Relaxed structures from a DFT study of CH3 adsorbed on Al-terminated RuAl(100) precovered with 2.5 acac per nm²

They can include metastable forms and reference structures, such as a clean host or a free molecule. Learned potentials proposed many of the starting structures, and made any amorphous part.

A slab (Al72C21H31O8Ru54), relaxed in rev-vdW-DF2 with the first 72 atoms held:
186
Lattice="12.6974 0 0 0 12.6974 0 0 0 27.5" pbc="T T F"
Al 0 0 6
Al 4.233 0 6
Al 8.465 0 6
Al 2.116 2.116 6
Al 6.349 2.116 6
Al 10.581 2.116 6
Al 0 4.233 6
Al 4.233 4.233 6
Al 8.465 4.233 6
Al 2.116 6.349 6
Al 6.349 6.349 6
Al 10.581 6.349 6
Al 0 8.465 6
Al 4.233 8.465 6
Al 8.465 8.465 6
Al 2.116 10.581 6
Al 6.349 10.581 6
Al 10.581 10.581 6
Ru 2.116 0 7.496
Ru 6.349 0 7.496
Ru 10.581 0 7.496
Ru 0 2.116 7.496
Ru 4.233 2.116 7.496
Ru 8.465 2.116 7.496
Ru 2.116 4.233 7.496
Ru 6.349 4.233 7.496
Ru 10.581 4.233 7.496
Ru 0 6.349 7.496
Ru 4.233 6.349 7.496
Ru 8.465 6.349 7.496
Ru 2.116 8.465 7.496
Ru 6.349 8.465 7.496
Ru 10.581 8.465 7.496
Ru 0 10.581 7.496
Ru 4.233 10.581 7.496
Ru 8.465 10.581 7.496
Al 0 0 8.993
Al 4.233 0 8.993
Al 8.465 0 8.993
Al 2.116 2.116 8.993
Al 6.349 2.116 8.993
Al 10.581 2.116 8.993
Al 0 4.233 8.993
Al 4.233 4.233 8.993
Al 8.465 4.233 8.993
Al 2.116 6.349 8.993
Al 6.349 6.349 8.993
Al 10.581 6.349 8.993
Al 0 8.465 8.993
Al 4.233 8.465 8.993
Al 8.465 8.465 8.993
Al 2.116 10.581 8.993
Al 6.349 10.581 8.993
Al 10.581 10.581 8.993
Ru 2.116 0 10.489
Ru 6.349 0 10.489
Ru 10.581 0 10.489
Ru 0 2.116 10.489
Ru 4.233 2.116 10.489
Ru 8.465 2.116 10.489
Ru 2.116 4.233 10.489
Ru 6.349 4.233 10.489
Ru 10.581 4.233 10.489
Ru 0 6.349 10.489
Ru 4.233 6.349 10.489
Ru 8.465 6.349 10.489
Ru 2.116 8.465 10.489
Ru 6.349 8.465 10.489
Ru 10.581 8.465 10.489
Ru 0 10.581 10.489
Ru 4.233 10.581 10.489
Ru 8.465 10.581 10.489
Al 4.235 0.01 11.967
Al 12.691 0.001 11.966
Al 2.118 2.119 11.983
Al 6.353 2.11 11.975
Al 10.588 2.115 11.987
Al 0.003 4.234 11.959
Al 4.227 4.228 11.957
Al 8.466 4.227 11.954
Al 2.11 6.346 11.977
Al 6.342 6.348 11.957
Al 10.585 6.351 11.973
Al 4.23 8.464 11.96
Al 8.474 8.472 11.974
Al 12.692 8.458 11.97
Al 2.115 10.581 11.953
Al 6.356 10.587 11.954
Al 10.575 10.584 11.966
Al 8.462 12.689 11.98
Ru 2.133 0.021 13.527
Ru 6.346 0.024 13.529
Ru 10.552 0.035 13.547
Ru 0.004 2.112 13.536
Ru 4.238 2.096 13.541
Ru 8.481 2.088 13.531
Ru 2.118 4.231 13.518
Ru 6.348 4.208 13.489
Ru 10.578 4.231 13.497
Ru 4.206 6.353 13.535
Ru 8.478 6.37 13.511
Ru 12.691 6.373 13.532
Ru 2.1 8.446 13.537
Ru 10.583 8.442 13.547
Ru 6.367 8.462 13.516
Ru 4.234 10.607 13.488
Ru 8.464 10.574 13.529
Ru 12.696 10.554 13.493
Al 4.234 4.215 14.747
Al 8.467 4.229 14.727
Al 12.693 4.245 14.732
Al 6.35 6.326 14.74
Al 4.236 8.497 14.747
Al 2.119 10.584 14.732
Al 6.346 10.597 14.74
Al 10.583 10.586 14.743
Al 12.693 12.676 14.745
Al 4.24 0.007 14.929
Al 2.128 2.125 14.948
Al 6.372 2.111 14.927
Al 2.079 6.33 14.943
Al 10.58 6.326 14.925
Al 8.485 8.463 14.944
Al 12.686 8.456 14.944
Al 8.437 12.684 14.948
Al 10.588 2.15 15.054
O 6.487 2.128 16.737
O 10.459 6.355 16.735
O 4.177 12.681 16.742
O 2.186 2.178 16.777
O 2.057 6.364 16.784
O 8.33 8.403 16.76
O 0.039 8.489 16.781
O 8.431 12.608 16.769
C 10.648 2.311 17.066
H 11.217 3.215 17.344
H 11.146 1.444 17.538
H 9.646 2.408 17.519
H 4.538 6.417 17.705
C 2.51 7.073 17.769
C 0.752 8.891 17.78
H 0.136 10.936 17.779
C 3.702 12.507 17.922
C 8.267 0.081 18.028
C 2.119 1.785 17.999
C 6.53 1.92 17.999
C 10.498 6.667 17.974
C 8.503 8.219 18.018
H 4.13 10.423 18.082
H 12.523 6.051 18.228
C 1.931 8.267 18.228
C 2.747 0.642 18.528
H 4.648 2.826 18.454
C 3.726 6.514 18.451
C 0.217 10.098 18.497
H 9.368 10.989 18.483
C 7.342 0.957 18.624
H 0.231 2.582 18.618
C 9.559 7.506 18.606
H 7.229 9.857 18.576
H 1.582 3.712 18.749
H 6.055 3.879 18.698
H 6.496 8.257 18.727
C 4.281 11.342 18.676
C 5.684 2.848 18.829
H 3.515 5.493 18.811
C 11.574 5.999 18.784
H 11.89 9.886 18.847
H 5.37 11.486 18.774
C 1.294 2.659 18.904
H 11.323 4.93 18.902
C 7.43 8.821 18.889
C 9.207 11.991 18.905
H 10.185 12.503 18.906
H 2.409 8.725 19.094
H 4.07 7.131 19.292
H 0.842 10.409 19.344
H 2.524 0.424 19.573
H 7.311 0.944 19.714
H 9.623 7.557 19.694
H 3.838 11.214 19.672
H 11.695 6.447 19.779
H 5.691 2.594 19.896
H 8.857 11.913 19.943
H 1.401 2.396 19.964
H 7.68 8.793 19.957

A slab (Al72C21H31O8Ru54), relaxed in rev-vdW-DF2 with the first 72 atoms held:
186
Lattice="12.6974 0 0 0 12.6974 0 0 0 27.5" pbc="T T F"
Al 0 0 6
Al 4.233 0 6
Al 8.465 0 6
Al 2.116 2.116 6
Al 6.349 2.116 6
Al 10.581 2.116 6
Al 0 4.233 6
Al 4.233 4.233 6
Al 8.465 4.233 6
Al 2.116 6.349 6
Al 6.349 6.349 6
Al 10.581 6.349 6
Al 0 8.465 6
Al 4.233 8.465 6
Al 8.465 8.465 6
Al 2.116 10.581 6
Al 6.349 10.581 6
Al 10.581 10.581 6
Ru 2.116 0 7.496
Ru 6.349 0 7.496
Ru 10.581 0 7.496
Ru 0 2.116 7.496
Ru 4.233 2.116 7.496
Ru 8.465 2.116 7.496
Ru 2.116 4.233 7.496
Ru 6.349 4.233 7.496
Ru 10.581 4.233 7.496
Ru 0 6.349 7.496
Ru 4.233 6.349 7.496
Ru 8.465 6.349 7.496
Ru 2.116 8.465 7.496
Ru 6.349 8.465 7.496
Ru 10.581 8.465 7.496
Ru 0 10.581 7.496
Ru 4.233 10.581 7.496
Ru 8.465 10.581 7.496
Al 0 0 8.993
Al 4.233 0 8.993
Al 8.465 0 8.993
Al 2.116 2.116 8.993
Al 6.349 2.116 8.993
Al 10.581 2.116 8.993
Al 0 4.233 8.993
Al 4.233 4.233 8.993
Al 8.465 4.233 8.993
Al 2.116 6.349 8.993
Al 6.349 6.349 8.993
Al 10.581 6.349 8.993
Al 0 8.465 8.993
Al 4.233 8.465 8.993
Al 8.465 8.465 8.993
Al 2.116 10.581 8.993
Al 6.349 10.581 8.993
Al 10.581 10.581 8.993
Ru 2.116 0 10.489
Ru 6.349 0 10.489
Ru 10.581 0 10.489
Ru 0 2.116 10.489
Ru 4.233 2.116 10.489
Ru 8.465 2.116 10.489
Ru 2.116 4.233 10.489
Ru 6.349 4.233 10.489
Ru 10.581 4.233 10.489
Ru 0 6.349 10.489
Ru 4.233 6.349 10.489
Ru 8.465 6.349 10.489
Ru 2.116 8.465 10.489
Ru 6.349 8.465 10.489
Ru 10.581 8.465 10.489
Ru 0 10.581 10.489
Ru 4.233 10.581 10.489
Ru 8.465 10.581 10.489
Al 0.006 0.001 11.967
Al 8.475 0 11.962
Al 2.089 2.109 11.963
Al 6.373 2.133 11.956
Al 10.583 2.115 11.99
Al 8.464 4.232 11.983
Al 12.684 4.227 11.956
Al 4.249 4.253 11.973
Al 10.57 6.348 11.959
Al 2.128 6.365 11.957
Al 6.345 6.352 11.969
Al 0.001 8.474 11.971
Al 4.23 8.459 11.999
Al 8.454 8.454 11.993
Al 2.116 10.585 11.982
Al 6.351 10.569 11.963
Al 10.586 10.588 11.975
Al 4.226 12.665 11.954
Ru 4.223 2.096 13.408
Ru 2.155 0.019 13.528
Ru 6.334 0.024 13.459
Ru 10.585 0.002 13.523
Ru 0.015 2.123 13.549
Ru 2.136 4.218 13.466
Ru 6.349 4.217 13.527
Ru 10.56 4.214 13.537
Ru 4.226 6.343 13.546
Ru 8.462 6.342 13.529
Ru 12.696 6.375 13.474
Ru 6.342 8.464 13.548
Ru 10.568 8.489 13.524
Ru 8.493 10.546 13.532
Ru 0.007 10.562 13.517
Ru 4.215 10.576 13.533
Ru 8.462 2.137 13.555
Ru 2.111 8.488 13.551
Al 0.018 4.264 14.73
Al 2.105 6.337 14.744
Al 10.587 6.353 14.739
Al 6.349 10.608 14.733
Al 0.027 12.684 14.739
Al 8.445 12.686 14.73
Al 6.294 2.123 14.843
Al 6.34 6.33 14.761
Al 4.253 0.006 14.917
Al 10.586 2.098 14.933
Al 4.226 4.163 14.938
Al 12.676 8.471 14.92
Al 2.111 10.609 14.926
Al 10.611 10.595 14.934
Al 2.166 2.134 14.953
Al 8.454 4.23 14.972
Al 8.467 8.448 15.05
Al 4.212 8.482 14.976
O 2.664 2.425 16.645
O 4.574 0.191 16.689
O 12.532 8.427 16.729
O 2.168 10.64 16.742
O 10.506 2.187 16.757
C 3.818 3.256 16.826
O 8.353 4.235 16.824
O 4.149 8.457 16.815
O 10.65 10.656 16.75
C 8.446 8.375 17.064
C 5.362 1.166 17.165
C 5.055 2.517 17.179
H 7.132 12.62 17.243
H 7.752 7.58 17.382
H 2.653 4.948 17.537
H 9.438 8.143 17.491
H 8.102 9.322 17.517
H 0.342 2.706 17.601
H 5.831 3.144 17.636
C 10.902 2.86 17.786
H 2.369 0.337 17.911
C 6.595 0.656 17.874
C 3.491 4.315 17.881
C 2.716 10.931 17.866
C 8.861 4.337 17.998
C 12.6 8.721 17.973
C 4.276 8.946 18
C 10.958 10.638 17.991
H 4.354 4.973 18.076
H 7.288 1.461 18.159
C 12.246 2.499 18.346
H 1.777 7.766 18.323
C 10.111 3.83 18.412
H 10.242 12.621 18.352
H 12.294 1.415 18.534
C 3.694 10.128 18.479
H 6.152 8.088 18.565
C 11.885 9.764 18.586
C 2.191 12.154 18.556
H 1.102 12.045 18.688
H 6.282 0.111 18.782
H 3.183 3.841 18.834
H 6.973 4.95 18.804
H 0.364 6.8 18.778
C 0.783 7.821 18.795
C 10.216 11.635 18.842
H 8.238 6.191 18.862
H 4.74 7.089 18.945
C 5.117 8.124 18.94
H 9.156 11.334 18.893
C 8.043 5.113 18.996
H 12.482 3.043 19.269
H 10.458 4.175 19.386
H 3.985 10.424 19.486
H 2.665 12.323 19.531
H 12.03 9.879 19.66
H 0.885 8.153 19.835
H 10.614 11.706 19.862
H 8.282 4.843 20.032
H 5.117 8.519 19.963

A slab (Al72C21H31O8Ru54), relaxed in rev-vdW-DF2 with the first 72 atoms held:
186
Lattice="12.6974 0 0 0 12.6974 0 0 0 27.5" pbc="T T F"
Al 0 0 6
Al 4.233 0 6
Al 8.465 0 6
Al 2.116 2.116 6
Al 6.349 2.116 6
Al 10.581 2.116 6
Al 0 4.233 6
Al 4.233 4.233 6
Al 8.465 4.233 6
Al 2.116 6.349 6
Al 6.349 6.349 6
Al 10.581 6.349 6
Al 0 8.465 6
Al 4.233 8.465 6
Al 8.465 8.465 6
Al 2.116 10.581 6
Al 6.349 10.581 6
Al 10.581 10.581 6
Ru 2.116 0 7.496
Ru 6.349 0 7.496
Ru 10.581 0 7.496
Ru 0 2.116 7.496
Ru 4.233 2.116 7.496
Ru 8.465 2.116 7.496
Ru 2.116 4.233 7.496
Ru 6.349 4.233 7.496
Ru 10.581 4.233 7.496
Ru 0 6.349 7.496
Ru 4.233 6.349 7.496
Ru 8.465 6.349 7.496
Ru 2.116 8.465 7.496
Ru 6.349 8.465 7.496
Ru 10.581 8.465 7.496
Ru 0 10.581 7.496
Ru 4.233 10.581 7.496
Ru 8.465 10.581 7.496
Al 0 0 8.993
Al 4.233 0 8.993
Al 8.465 0 8.993
Al 2.116 2.116 8.993
Al 6.349 2.116 8.993
Al 10.581 2.116 8.993
Al 0 4.233 8.993
Al 4.233 4.233 8.993
Al 8.465 4.233 8.993
Al 2.116 6.349 8.993
Al 6.349 6.349 8.993
Al 10.581 6.349 8.993
Al 0 8.465 8.993
Al 4.233 8.465 8.993
Al 8.465 8.465 8.993
Al 2.116 10.581 8.993
Al 6.349 10.581 8.993
Al 10.581 10.581 8.993
Ru 2.116 0 10.489
Ru 6.349 0 10.489
Ru 10.581 0 10.489
Ru 0 2.116 10.489
Ru 4.233 2.116 10.489
Ru 8.465 2.116 10.489
Ru 2.116 4.233 10.489
Ru 6.349 4.233 10.489
Ru 10.581 4.233 10.489
Ru 0 6.349 10.489
Ru 4.233 6.349 10.489
Ru 8.465 6.349 10.489
Ru 2.116 8.465 10.489
Ru 6.349 8.465 10.489
Ru 10.581 8.465 10.489
Ru 0 10.581 10.489
Ru 4.233 10.581 10.489
Ru 8.465 10.581 10.489
Al 0.003 0.001 11.959
Al 2.11 2.114 11.977
Al 6.342 2.116 11.957
Al 10.585 2.118 11.973
Al 4.23 4.231 11.96
Al 8.474 4.24 11.974
Al 12.693 4.226 11.97
Al 2.116 6.349 11.953
Al 6.356 6.355 11.954
Al 10.574 6.352 11.965
Al 4.235 8.475 11.968
Al 8.462 8.457 11.979
Al 12.692 8.466 11.966
Al 2.118 10.583 11.983
Al 6.352 10.575 11.974
Al 10.589 10.58 11.987
Al 4.227 12.693 11.956
Al 8.466 12.692 11.954
Ru 4.206 2.12 13.536
Ru 8.477 2.138 13.511
Ru 12.69 2.141 13.531
Ru 2.1 4.213 13.537
Ru 6.367 4.23 13.516
Ru 10.583 4.21 13.546
Ru 8.464 6.343 13.529
Ru 12.696 6.322 13.492
Ru 4.234 6.374 13.49
Ru 2.132 8.486 13.529
Ru 6.346 8.488 13.529
Ru 10.553 8.501 13.547
Ru 0.004 10.577 13.537
Ru 4.237 10.561 13.541
Ru 8.481 10.553 13.53
Ru 2.118 12.695 13.518
Ru 6.348 12.674 13.489
Ru 10.578 12.696 13.496
Al 12.693 0.013 14.731
Al 6.351 2.094 14.74
Al 4.236 4.264 14.748
Al 2.118 6.351 14.733
Al 6.346 6.365 14.741
Al 10.582 6.354 14.743
Al 12.693 8.443 14.746
Al 4.234 12.68 14.747
Al 8.467 12.694 14.726
Al 2.078 2.097 14.941
Al 10.579 2.094 14.924
Al 8.486 4.231 14.943
Al 12.686 4.224 14.943
Al 4.242 8.472 14.928
Al 8.437 8.452 14.949
Al 6.372 10.577 14.924
Al 2.128 10.59 14.951
Al 10.587 10.615 15.053
O 10.453 2.125 16.734
O 4.173 8.479 16.742
O 6.506 10.583 16.732
O 2.035 2.137 16.781
O 8.327 4.177 16.759
O 0.024 4.269 16.779
O 8.448 8.368 16.772
O 2.171 10.655 16.784
C 10.637 10.777 17.066
H 11.209 11.679 17.346
H 11.127 9.908 17.542
H 9.632 10.881 17.511
H 4.519 2.198 17.694
C 2.486 2.837 17.772
C 0.718 4.644 17.802
H 0.102 6.688 17.858
C 3.666 8.263 17.903
C 10.492 2.435 17.974
C 8.504 3.996 18.017
H 4.085 6.174 18.014
C 8.268 8.533 18.029
C 2.087 10.238 17.997
C 6.517 10.356 17.991
H 12.511 1.802 18.232
C 1.896 4.019 18.248
C 3.709 2.279 18.444
H 4.62 11.247 18.402
C 0.161 5.824 18.547
H 9.384 6.754 18.488
C 2.697 9.078 18.509
C 9.558 3.28 18.605
H 7.229 5.637 18.568
C 4.228 7.077 18.635
C 7.325 9.393 18.62
H 0.203 11.04 18.618
H 6.5 4.036 18.738
H 6.013 12.298 18.718
H 3.508 1.252 18.79
C 11.561 1.758 18.786
H 5.316 7.214 18.757
C 5.641 11.263 18.813
H 1.563 12.155 18.779
H 11.301 0.691 18.902
C 7.434 4.604 18.888
H 11.824 5.599 18.858
C 9.208 7.753 18.913
H 10.18 8.275 18.927
C 1.264 11.103 18.912
H 2.364 4.463 19.128
H 4.051 2.888 19.291
H 0.759 6.101 19.424
H 2.451 8.832 19.543
H 3.766 6.922 19.619
H 9.622 3.332 19.693
H 7.276 9.368 19.709
H 11.683 2.204 19.781
H 8.846 7.666 19.946
H 5.614 10.986 19.874
H 7.691 4.587 19.955
H 1.362 10.819 19.967

A slab (Al72C21H31O8Ru54), relaxed in rev-vdW-DF2 with the first 72 atoms held:
186
Lattice="12.6974 0 0 0 12.6974 0 0 0 27.5" pbc="T T F"
Al 0 0 6
Al 4.233 0 6
Al 8.465 0 6
Al 2.116 2.116 6
Al 6.349 2.116 6
Al 10.581 2.116 6
Al 0 4.233 6
Al 4.233 4.233 6
Al 8.465 4.233 6
Al 2.116 6.349 6
Al 6.349 6.349 6
Al 10.581 6.349 6
Al 0 8.465 6
Al 4.233 8.465 6
Al 8.465 8.465 6
Al 2.116 10.581 6
Al 6.349 10.581 6
Al 10.581 10.581 6
Ru 2.116 0 7.496
Ru 6.349 0 7.496
Ru 10.581 0 7.496
Ru 0 2.116 7.496
Ru 4.233 2.116 7.496
Ru 8.465 2.116 7.496
Ru 2.116 4.233 7.496
Ru 6.349 4.233 7.496
Ru 10.581 4.233 7.496
Ru 0 6.349 7.496
Ru 4.233 6.349 7.496
Ru 8.465 6.349 7.496
Ru 2.116 8.465 7.496
Ru 6.349 8.465 7.496
Ru 10.581 8.465 7.496
Ru 0 10.581 7.496
Ru 4.233 10.581 7.496
Ru 8.465 10.581 7.496
Al 0 0 8.993
Al 4.233 0 8.993
Al 8.465 0 8.993
Al 2.116 2.116 8.993
Al 6.349 2.116 8.993
Al 10.581 2.116 8.993
Al 0 4.233 8.993
Al 4.233 4.233 8.993
Al 8.465 4.233 8.993
Al 2.116 6.349 8.993
Al 6.349 6.349 8.993
Al 10.581 6.349 8.993
Al 0 8.465 8.993
Al 4.233 8.465 8.993
Al 8.465 8.465 8.993
Al 2.116 10.581 8.993
Al 6.349 10.581 8.993
Al 10.581 10.581 8.993
Ru 2.116 0 10.489
Ru 6.349 0 10.489
Ru 10.581 0 10.489
Ru 0 2.116 10.489
Ru 4.233 2.116 10.489
Ru 8.465 2.116 10.489
Ru 2.116 4.233 10.489
Ru 6.349 4.233 10.489
Ru 10.581 4.233 10.489
Ru 0 6.349 10.489
Ru 4.233 6.349 10.489
Ru 8.465 6.349 10.489
Ru 2.116 8.465 10.489
Ru 6.349 8.465 10.489
Ru 10.581 8.465 10.489
Ru 0 10.581 10.489
Ru 4.233 10.581 10.489
Ru 8.465 10.581 10.489
Al 6.365 6.364 11.949
Al 0.007 0.006 11.974
Al 2.113 2.127 11.983
Al 6.349 2.11 11.958
Al 10.592 2.112 11.979
Al 0.005 4.232 11.973
Al 4.227 4.2 11.956
Al 8.476 4.236 11.956
Al 2.092 6.343 11.96
Al 10.588 6.35 11.977
Al 4.239 8.486 11.978
Al 8.464 8.461 11.982
Al 12.68 8.464 11.978
Al 2.116 10.592 11.964
Al 6.351 10.581 11.966
Al 10.574 10.583 11.969
Al 4.225 12.691 11.986
Al 8.464 12.687 11.968
Ru 4.221 6.332 13.405
Ru 2.112 0.031 13.53
Ru 6.324 0 13.526
Ru 0.012 2.1 13.544
Ru 4.219 2.114 13.533
Ru 8.488 2.113 13.525
Ru 10.586 4.206 13.531
Ru 2.151 4.251 13.533
Ru 6.338 4.257 13.468
Ru 0.034 6.372 13.547
Ru 8.446 6.372 13.527
Ru 2.108 8.449 13.482
Ru 6.35 8.45 13.523
Ru 10.563 8.49 13.538
Ru 8.491 10.54 13.531
Ru 4.23 10.569 13.54
Ru 12.664 10.59 13.502
Ru 10.606 12.693 13.523
Al 6.345 2.145 14.736
Al 8.446 4.25 14.744
Al 10.587 6.352 14.74
Al 2.091 10.573 14.725
Al 8.469 12.67 14.738
Al 0.031 4.236 14.754
Al 6.28 6.362 14.841
Al 6.36 10.56 14.755
Al 2.129 2.144 14.944
Al 10.606 2.079 14.945
Al 4.252 4.245 14.903
Al 4.218 8.4 14.933
Al 12.694 8.49 14.911
Al 0.015 12.689 14.934
Al 4.195 12.694 14.945
Al 2.177 6.374 14.965
Al 10.588 10.594 14.959
Al 8.446 8.447 15.068
O 4.552 4.442 16.669
O 2.674 6.675 16.656
O 12.512 8.7 16.698
O 4.144 0.011 16.776
O 10.586 1.989 16.766
O 2.254 2.22 16.774
C 3.833 7.504 16.825
O 10.494 10.731 16.775
O 0.029 12.688 16.752
C 8.411 8.297 17.075
C 5.336 5.396 17.186
C 5.054 6.753 17.201
H 7.089 4.135 17.308
H 7.927 7.353 17.37
H 9.423 8.277 17.506
H 2.676 9.213 17.519
H 7.855 9.117 17.566
H 6.613 0.014 17.744
H 5.816 7.364 17.696
C 4.585 0.661 17.807
C 2.894 2.536 17.839
C 11.099 2.226 17.925
C 6.52 4.842 17.941
C 3.525 8.594 17.858
C 12.24 8.592 17.944
C 0.158 0.409 17.953
H 2.43 4.613 17.952
H 4.39 9.261 18.009
C 10.642 10.529 18.032
H 10.584 4.29 18.065
H 2.087 12.245 18.228
C 4.013 1.821 18.327
H 7.194 5.622 18.318
H 1.067 7.12 18.27
H 12.101 6.528 18.386
C 5.785 0.047 18.476
C 12.13 1.484 18.511
C 2.365 3.716 18.597
C 0.066 7.376 18.648
C 11.448 9.538 18.619
H 9.829 12.437 18.56
C 10.475 3.373 18.672
H 5.561 11.699 18.744
H 9.392 3.201 18.779
H 1.301 3.546 18.826
H 6.144 4.256 18.798
H 3.252 8.152 18.836
H 8.735 11.06 18.814
C 1.149 12.353 18.794
C 9.781 11.396 18.913
H 0.76 11.336 18.972
H 4.472 2.221 19.231
H 6.109 0.596 19.368
H 12.389 1.75 19.536
H 2.92 3.904 19.525
H 10.921 3.536 19.661
H 0.061 7.488 19.74
H 11.362 9.424 19.699
H 1.344 0.14 19.758
H 10.071 11.347 19.97
